First-principles data

crystal & case & functional & remark & principal ¹¹B hyperfine coupling constant of smallest magnitude [MHz] & middle ¹¹B hyperfine tensor eigenvalue (ordered by magnitude) [MHz] & largest-magnitude principal value of the ¹¹B hyperfine tensor [MHz] & core spin-polarisation contribution to the ¹¹B Fermi contact term [MHz] \\
\hline
2H-aluminum nitride & complex formed by B substituting for Al and S substituting for N, charge 0, spin 1/2, about Cs symmetry, nucleus: B with 3 N at 1.60 to 1.61 Å, part of the defect and with the most spin & HSE06 hybrid DFT & this charge is never the stable one; in a test radical the isotropic part was over 25% off the all-electron value & 56.2 & 56.2 & 156 & -45.9 \\